crystal, symmetry, case, method, remark, result, experiment
KIn2Se2, R-3m, no spin, r2SCAN+rVV10, -, atomic volume 27.6 Å³ per atom, -
zircon-type scandium orthoarsenate, #141, -, "r2SCAN's bands and phonons, by Fröhlich's formula", -, "dimensionless Fröhlich carrier–phonon coupling (greater of αe and αh, r²SCAN phonons) 4.3", -
La2GeP, #63, -, r2SCAN, -, density 5.70 g/cm³; signed distance to the hull of all other phases (positive above) 3 meV per atom; energy of cohesion 5.16 eV atom⁻¹; N(EF) 0.40 per eV per atom, -
Mg3BN3 (magnesium boronitride), #194, -, DD-RSH-CAM, -, theoretical energy gap 3.54 eV, -
Tc2Co(1 1 1), #63, -, r2SCAN, -, surface energy σ 2.86 J/m², -
NaYGeO4, #62, -, r2SCAN, -, density 4.27 g/cm³; signed distance to the hull of all other phases (positive above) -39 meV per atom; energy of cohesion 5.61 eV atom⁻¹, "NaYGeO4 (γ-Ca2SiO4 type, Pna21): density 4.15 g/cm³ (single crystal, X-ray density, X-ray diffraction)"
2H-molybdenum(IV) telluride, -, -, "Meep, on r2SCAN+rVV10 with the gap of HSE06", -, ER of the wire-grid polarizer (WGP) at 193 nm 15.5 dB; 193 nm transmittance as a wire-grid polarizer 28 %, -
HgFe2O4 (mercury ferrite), #227, -, r2SCAN+U, -, noncollinear stabilization energy relative to the most stable collinear configuration 0.0 meV per magnetic atom; frozen-geometry noncollinear (NCL) energy gain 0.0 meV per magnetic atom; noncoplanar stabilization energy relative to the most stable coplanar or collinear spin configuration 0.0 meV per magnetic atom; stabilisation energy of the lowest-energy order found (collinear or non-collinear) with respect to the candidate's own magnetic order 0.0 meV per magnetic atom; m_net per magnetic atom (spins free to rotate) 0.00 μ_B; magnetization allowing for noncollinear spins 0.00 T, -
ErCu2Ga2, #129, -, r2SCAN, -, atomic volume 16.5 Å³ per atom, -
Cd4TeSeS2, #121, -, HSE06, -, atomic volume 28.6 Å³ per atom, -
Na2Se2O7, #2, -, HSE06, -, lattice thermal conductivity along the most conductive direction at room temperature from the Boltzmann transport equation with HSE06 1.04 W/mK, -
Hf3PdC, #63, -, r2SCAN, -, ΔEf -0.78 eV atom⁻¹, -
PdTe5, P-3m1, -, r2SCAN, -, ΔEf -0.10 eV atom⁻¹, -
SrTl7, #225, -, r2SCAN, -, atomic volume 30.2 Å³ per atom, -
KAlMo2O8, P-3m1, -, "Meep, on r2SCAN with the gap of HSE06", -, flat-lens zone efficiency at λ = 532 nm 20.6 %, -
Y2Se, Cmcm, (130) surface, r2SCAN, -, WF 3.15 eV, -
Ag8Se, #65, -, r2SCAN+rVV10, -, bulk modulus B 95 GPa, -
AgCdSeF(2 1 0), #51, -, r2SCAN, perhaps lowered by a distortion, surface energy σ 0.09 J/m², -
TiVN2, #166, -, PBEsol, -, magnetic moment 0.00 Bohr magnetons per atom, -
Rb2Te3, #62, -, r2SCAN+rVV10, -, ΔEf -0.87 eV atom⁻¹, -
BaMo2O4(PO4)2, #14, -, r2SCAN, -, high-frequency dielectric constant ε∞ (r2SCAN) 3.40, -
LaTeCl, #62, -, "a photodiode's simulation (drift-diffusion, with HSE06's gap and AMSET on r2SCAN's bands)", -, photodiode 3 dB bandwidth 1.85 GHz; bandwidth-efficiency product (BEP) 1.85 GHz; saturation current density J_sat 151.2 A/cm²; QE (λ = 355 nm) 100 %, -
Ca3CuON2, P4/mmm, -, r2SCAN, -, "minimum plasma energy over polarizations 1.24 eV; plasma frequency anisotropy ωp,mid/ωp,max along the principal axes 1; solar absorptance of a flat surface 67 %; plasmonic quality factor −ε1/ε2 at 1550 nm 1.86; R at 1550 nm 75 %; 1550 nm reflectivity contrast between light polarizations 55 points", -
Ag2MgSiSe4, #82, -, HSE06, -, theoretical energy gap 2.16 eV, -